Simulation summary

formula, symmetry, case, functional, result
Mg3PdAl3Ge2, #189, "(10-10) slab, 17.5 Å thin film", DFT-HSE06, electronic DOS in a window of about ±0.2 eV centered on the Fermi energy 0.227 states/eV per atom
RuCoNiAl, #119, "(100) slab, 3.6 Å thin film", DFT-HSE06, electronic DOS in a window of about ±0.2 eV centered on the Fermi energy 0.233 states/eV per atom; degree of spin polarisation around EF 11.49 %; largest single-site spin moment (m_max) 2.033 μB
Sc5ZrIn4, #123, "(110) slab, 4.6 Å thin film", DFT-HSE06, electronic DOS in a window of about ±0.2 eV centered on the Fermi energy 0.689 states/eV per atom
copper germanium telluride, #44, "(010) slab, 18.8 Å thin film", DFT (LDA), electronic DOS in a window of about ±0.2 eV centered on the Fermi energy 0.208 states/eV per atom